Calculated properties

- Si vacancy near the HfO<sub>2</sub>/Si(001) interface, 1.6 Å into the Si from interface 2, the lower (001) face of Si against HfO2, at a site bonded to 4 Si: DFT-HSE06 (remark: one site in one model) net spin polarization N↑ − N↓ in charge state 0 0.00 Bohr magnetons, nearest Si–Si spacing across the vacancy for q = 0 3.08 Å
- Re in P6<sub>3</sub>/mmc, #194, unsupported (10-11) film with a thickness of 1.9 nm, made, slab of 18 atomic layers cleaved to leave Re 0.35 Å above the underlying plane on each face: PBEsol on rescaled r2SCAN geometries Fermi-level DOS per atom 0.849 states/(eV atom)
- substitutional C on an O site near the amorphous Al<sub>2</sub>O<sub>3</sub>/amorphous InGaZn<sub>4</sub>O<sub>7</sub> interface, within non-crystalline Al<sub>2</sub>O<sub>3</sub>, 0.3 Å from interface no. 1: DFT-r2SCAN (remark: one site in one model; a metastable level in HSE06; the same calculation in HSE06 missed its lab check) thermodynamic transition level ε(+1/0) relative to the valence band maximum of amorphous InGaZn<sub>4</sub>O<sub>7</sub> 1.26 eV
- GaN (wurtzite), Mg content 8.33% and Zr content 8.33% of cation sites, (0001) thin film, -2% epitaxial strain, one Ga<sub>40</sub>Mg<sub>4</sub>Zr<sub>4</sub>N<sub>48</sub> SQS supercell, lowest unconstrained path found for ferroelectric switching of 48 f.u.: DFT-PBEsol (remark: not checked against measurements) energy barrier to polarisation reversal, ΔE<sub>b</sub> 104.9 meV per formula unit
- amorphous Ga-Zn-O with Ga:Zn = 5:1, Ga atom (with a share of the trapped electrons; neighbours O at 1.89, 1.94 and 2.00 Å; nearest metal Ga at 2.41 Å; 2.54 Å from the defect) at interstitial H (charge -1; as a hydroxyl; nearest metals Zn at 2.5 Å, Ga at 2.5 Å, Ga at 2.6 Å, Ga at 2.6 Å and Ga at 2.8 Å): LAK on r2SCAN geometries (remark: such values missed their lab check; a learned potential made the glass; metals trap two of the electrons) C_Q(⁷¹Ga) -30.5 MHz, quadrupolar asymmetry 0.41
- hydroxylated m-HfO<sub>2</sub>(-111) slab with 2.3 singly coordinated and 2.3 bridge-bonded OH groups per nm² of surface, surface Hf atom (bonded to 6 O, and to O of the adsorbate; 1.6 Å below the adsorbate-free surface's top heavy atom; one of 2 alike) beside the adsorbed product of the step O-Ti(OiPr)3* + H2O → O-Ti(OH)(OiPr)2* + iPrOH (earlier: Ti(OiPr)4 binds at O-H and loses OiPr as iPrOH), coverage 0.76 × 10¹⁴ cm⁻²: r2SCAN ΔSCF on r2SCAN+rVV10 geometries (remark: its lab check passed, but had no case like this; the product may have lower forms; less sure for a transition metal in a compound) E<sub>B</sub>(Hf 4f7/2) − E<sub>B</sub>(substrate Hf 4f7/2) 0.14 eV, initial-state Hf 4f7/2 chemical shift referenced to the substrate signal -0.01 eV, Hf 4f7/2 core-level shift from the substrate line (final-state part only) 0.15 eV
- alpha-Al<sub>2</sub>O<sub>3</sub>, chromium dopant on an aluminum site, charge state -1, 4 unpaired electrons, free-carrier scattering neglected, defect concentration 1 × 10²⁰ cm⁻³, directionally averaged: r2SCAN + T-matrix and Boltzmann transport (remark: this method missed its lab check on dopants that give free carriers; leaves out scattering by the defect's spin or reorientation) lattice thermal conductivity at 300 K with defect scattering from the mass difference only 37.0 W/(m·K)
- O vacancy with added NH near the interface of amorphous Al2O3 on ZnO(11-20), within non-crystalline Al<sub>2</sub>O<sub>3</sub>, 0.5 Å from interface no. 1: HISS (remark: one site in one model; a metastable level in HSE06; the passivant doesn't stay bonded at the defect; the same calculation in HSE06 missed its lab check) thermodynamic charge transition level ε(+1/0) referenced to the ZnO valence band maximum 1.47 eV